First-principles data

Compound  Space group  Case  Theory  Remark  Result
sphalerite-type ZnS(110) with a 2:1 mix of molecular and dissociated (SH + H) H$_2$S, totaling one molecule per surface Zn  -  band of the S-H stretch of weakly hydrogen-bonded SH2 bonded to Zn (the highest in wavenumber of 3 such; one mode per cell) at the reacting site before the step S-H* + SiMe3(NMe2) → S-SiMe3* + HNMe2, supercell cross-section 1.2 nm²  r²SCAN+rVV10  -  mean bond length ⟨r⟩ of the stretching bonds 1.360 Å; longitudinal Cartesian force constant between the bonded atoms 21.7 eV/Å²; H···S hydrogen bond distance 2.47 Å
α-quartz SiO2(0001) with 9.7 F per nm²  -  etch step (*O)2SiF2 + CF3(g) → (*O)SiF2(CF3) + *O• (CF3• breaking the Si-O back bond, from the Si side), 1.44 nm² cell  r²SCAN+rVV10  this method missed its lab check on barriers; semilocal DFT tends to lower or remove radicals' barriers  intrinsic activation energy (relative to the adsorbed reactant) 2.77 eV; TS energy relative to separated reactants 2.56 eV; activation energy of the reverse reaction 0.13 eV; max_(i<j) (E$_j$ − E$_i$) along the reaction path 2.77 eV
NbSi$_2$  #180  C40-type structure, tensile axis [0001], uniaxial stress state  r2SCAN meta-GGA  past the first instability in r2SCAN  min. Si-Si distance at max. stress (neighbors defined at zero strain) 2.64 Å; longest Si–Si bond length at peak stress (bonds as defined in the unstrained crystal) 2.94 Å; minimum Nb–Si distance at maximum stress among atoms that are neighbors in the unstrained crystal 2.68 Å; d$_{max}$(Nb–Si) at peak stress over pairs that are neighbors at zero strain 2.96 Å
Au-decorated bcc Mo Σ3(110) twist GB  -  Γ = 1/0.84 atoms/nm²  r2SCAN meta-GGA  this method missed its lab check  E$_{seg}$ at the most favorable segregation site, relative to a substitutional site in bulk Mo (negative if bound) -0.46 eV
GaAlAs$_2$ in the P-4m2 structure with 3.12% substitution of Ga by Mg (3.4×10²⁰ cm⁻³)  -  ordered-alloy model without spin-orbit coupling, periodic arrangement of neutral dopant atoms, undoped bulk r2SCAN cell dimensions  LAK on r²SCAN geometries  not checked against measurements  dopant-induced shift of the lowest CBM sublevel 0.018 eV; unfolded spectral weight of the lowest component of the split conduction band minimum 50 %; dopant-induced shift of the second-lowest CBM sublevel 0.060 eV; fraction of conduction-band-edge spectral weight in the second lowest of the split levels 41 %
Mg3CdTe4  P-43m  Bi on Mg's site, an ordered alloy, with the pure elements as reservoirs  HSE06 hybrid DFT  not checked against measurements  defect formation enthalpy with the Fermi energy at midgap 2.67 eV; lowest-formation-energy charge state at midgap 1 e; formation energy in the +1 charge state with the Fermi level at the valence band maximum 1.29 eV; formation energy in the 0 charge state with the Fermi level at the valence band maximum 3.17 eV; formation energy in the -1 charge state with the Fermi level at the valence band maximum 5.47 eV
amorphous In-Zn oxide (In:Zn = 2:1)  -  In atom (bonded to 6 O; 3.37 Å from the defect) at an O vacancy (charge +2; the missing O was bonded to 3 In; nearest metals In at 2.0 Å, In at 2.0 Å, In at 2.2 Å, In at 3.4 Å and In at 3.4 Å)  r2SCAN meta-GGA  such values missed their lab check, which had only other elements; a learned potential made the glass  indium-115 quadrupolar coupling C_Q 246 MHz; quadrupolar asymmetry 0.66
O vacancy with added H near the amorphous Hf$_{0.5}$Zr$_{0.5}$O$_2$/amorphous SiO$_2$ interface  -  depth in a-Hf$_{0.5}$Zr$_{0.5}$O$_2$ = 0.3 Å, relative to interface 1  HISS  one site in one model; a lower structure may be missing; the passivant doesn't stay bonded at the defect; includes a wider rearrangement of the stack; not checked against measurements  reaction energy for defect passivation using H$_2$ molecules as source or sink of atoms, Fermi level at the middle of the amorphous Hf$_{0.5}$Zr$_{0.5}$O$_2$ band gap (exothermic negative) -0.50 eV
a-InGaZnO (In:Ga:Zn = 3:2:1)  -  Ga atom (bonded to 4 O; 3.22 Å from the defect) at interstitial H (charge +1; as a hydroxyl; nearest metals Ga at 2.4 Å, In at 2.5 Å, In at 2.8 Å, In at 2.9 Å and In at 3.0 Å)  LAK on r²SCAN geometries  such values missed their lab check; a learned potential made the glass  ⁷¹Ga quadrupolar coupling constant C_Q 11.3 MHz
amorphous indium-zinc oxide (1:5 In:Zn)  -  78 O atoms, undefected host, quenched structure no. 4  r2SCAN meta-GGA  such values missed their lab check; a learned potential made the glass  site-averaged absolute value of C_Q for ¹⁷O (all O sites) 2.47 MHz; mean abs(C_Q) of ¹⁷O (4 sites, O–metal CN = 3) 3.95 MHz; mean abs(C_Q) of ¹⁷O (72 sites, O–metal CN = 4) 2.41 MHz
the reaction CH2CC* → CHCC* + H* on Al/Ru-terminated RuAl(110)  -  -  rev-vdW-DF2  -  r(C···H) of the scissile bond in the transition structure 1.52 Å; TS imaginary mode frequency with a frozen slab (absolute value) 835 cm-1; net Bader charge of the adsorbate at the transition state -1.32 e; ZPE correction to the forward barrier -0.14 eV
oxidation of the silicon model compound Si(SiH$_3$)$_2$(OH)–H at the Si–H bond with ClO⁻ in water  -  3 additional explicit water molecules, 1 M etchant, stepwise oxidation  PBE0-D3(BJ)/SMD//B3LYP-D4  this method missed its lab check; only the oxidant's O transfer was searched, and its Cl transfer may be much faster  maximum Gibbs energy rise from the reactants or any minimum to a later transition state at 25 °C 54.8 kJ/mol; lg(k/s⁻¹) per bond from Eyring theory at 25 °C and c(etchant) = 1 mol/L 3.2
monoclinic HfO$_2$($\bar{1}$11) hydroxylated to 2.3 terminal OH/nm² and 2.3 bridging OH/nm²  -  reaction O-H* + Si3H8 → O-SiH2(SiH3)* + SiH4 (first ligand exchange), slab area 1.31 nm² per cell  r²SCAN+rVV10  -  ZPE contribution to E$_a$ (from the adsorbed state) -0.05 eV; zero-point energy correction to the transition-state energy relative to the separated reactants 0.02 eV; ΔE$_{ZPE}$ for reactant adsorption before reaction 0.06 eV; change in zero-point energy from isolated reactants to isolated products -0.03 eV
interstitial H near the interface of amorphous SiO2 on monolayer MoS2  -  0.4 Å into the monolayer MoS2 from interface 2, bonded to 1 O at charge +1, bonded to 1 S at charge -1, Fermi level at the VBM of monolayer MoS2, against H2 molecules  r²SCAN+rVV10  one site in one model; not checked against measurements  formation energy for a defect charge of 0 1.48 eV; formation energy for a defect charge of -1 3.08 eV
gas-phase abstraction Ru(C2H5)Cp(CO)2 + Cl → Ru(CH3CH)Cp(CO)2 + HCl  -  -  r²SCAN-D4//ωB97X-D3(BJ)  the same calculation in ωB97M-V missed its lab check on transition metals' reaction enthalpies  H(products) − H(reactants) at 298 K -45.7 kJ/mol
gas-phase dissociative electron attachment e⁻ + LaH(OEt)2 → LaH(OEt)⁻ + OEt  -  -  PBE0-D3(BJ)//ωB97X-D3(BJ)  not checked against measurements; a structure keeps a stray imaginary mode  E$_{th}$ (thermochemical, 0 K) 3.94 eV